Simulation summary

Calculations on the rocksalt CaO (110) surface [Fm-3m, #225] (thickness t = 13.7 Å) with r2SCAN meta-GGA yield an E_vac − E_VBM of 3.79 eV.

With PBE+D3, we obtain for the 2H-AlP (10-10) surface (thickness t = 10.0 Å) an E_vac − E_VBM of 5.68 eV.

With PBE+D3(BJ), we obtain for a sheet of PtSSe [P21/m] (1 layer) an E_vac − E_VBM of 5.87 eV.

Calculations on the Ag2S (100) surface [P43212, #96] (thickness t = 8.9 Å) with r2SCAN meta-GGA yield an E_vac − E_VBM of 5.68 eV.

With HSE06@PBE, we obtain for the ordered GaP0.5As0.5 (100) surface [P-4m2, #115] (thickness t = 9.8 Å) an E_vac − E_VBM of 5.43 eV.

Calculations on an ultrathin sheet of WSSe [P-3m1, #164] (2-layer) with optB88-vdW yield an E_vac − E_VBM of 5.75 eV.

With GGA-PBE, we obtain for the SnPb2S2Se (11-20) surface [P3m1, #156] (thickness t = 4.3 Å) an E_vac − E_VBM of 4.63 eV.

With HSE06@PBE, we obtain for the orthorhombic Ag2SO4 (001) surface (thickness t = 15.3 Å) an E_vac − E_VBM of 7.43 eV.

Calculations on the (110) surface of zinc-blende SiGe [F-43m] (5.9 Å film, hydrogen-capped) with GGA-PBE yield an E_vac − E_VBM of 4.75 eV.

With r2SCAN meta-GGA, we obtain for the zincblende InSb (110) surface (thickness t = 13.9 Å) an E_vac − E_VBM of 4.74 eV. In experiments on it, the ionisation energy is 4.77 eV (single crystal, (110) face, 300 K, p-type, 5e14 cm-3, photoelectric emission).

Calculations on the Te-I (0001) surface (thickness t = 6.0 Å) with DFT-LDA yield an E_vac − E_VBM of 5.52 eV. Experimentally, Te (P3121) has an ionisation energy of 4.9 eV (sum of gap and electron affinity).

Calculations on the ordered Ge0.25Si0.75 (11-20) surface [P3m1, #156] (hydrogen-terminated film, 5.8 Å thick) with GGA-PBEsol yield an E_vac − E_VBM of 5.12 eV.

Calculations on a neutral Mo-on-Te antisite in a sheet of MoTe2 (36-atom cell) with GGA-PBEsol (remark: doubtful) yield an E_vac − E_VBM of 4.30 eV.

Calculations on the hexagonal Na3P (0001) surface (thickness t = 4.4 Å) with DFT-LDA yield an E_vac − E_VBM of 2.32 eV.

With DFT-LDA, we obtain for the (110) surface of chalcopyrite MgSiN2 [I-42d] (6.5 Å film) an E_vac − E_VBM of 5.37 eV.

With HSE06@PBE, we obtain for the SiO2 (100) surface [Pna21, #33] (thickness t = 5.1 Å) an E_vac − E_VBM of 9.76 eV. Experimentally, SiO2 (amorphous) has an ionisation energy of 9.4 eV.

With HSE06@PBE, we obtain for a slab model of the (11-20) surface of BiSb (around 9 Å in thickness) an E_vac − E_VBM of 4.58 eV.

With HSE06@PBE, we obtain for the SnPbO2 (11-20) surface [R3m, #160] (thickness t = 3.8 Å) an E_vac − E_VBM of 5.22 eV.

With GGA-PBE, we obtain for the Al6As5P (10-10) surface [P31m, #157] (thickness t = 12.0 Å) an E_vac − E_VBM of 5.44 eV.

Calculations on an ultrathin sheet of Sb3GaSeS3Te2 [Cm, #8] (2-layer) with r2SCAN+D4 (remark: doubtful) yield an E_vac − E_VBM of 5.78 eV.

Calculations on an ultrathin sheet of tetradymite-type Bi2Te2Se [R-3m, #166] (3-layer) with PBE+D3 yield an E_vac − E_VBM of 5.13 eV.

Calculations on an ultrathin sheet of Bi2Sb4Se6Te3 [C2/m, #12] (1-layer slab) with DFT-LDA yield an E_vac − E_VBM of 5.52 eV.

With MS2, we obtain for the monoclinic HfO2 (001) surface [P21/c, #14] (thickness t = 10.3 Å) an E_vac − E_VBM of 7.22 eV.

With HSE06 hybrid DFT, we obtain for an ultrathin sheet of ordered Hf0.5Ti0.5S2 an E_vac − E_VBM of 6.66 eV.